Calculated properties

With r2SCAN, we obtain for Ir-substituting S at the [001] symmetric tilt Σ5 (310) grain boundary in CsCl-type IrAl (replacing Ir at the most compressed boundary site, coverage of one solute atom per 0.85 nm²) (remark: not checked against measurements) an energy of the segregated solute minus that of the solute on a substitutional site in bulk IrAl of -0.71 eV.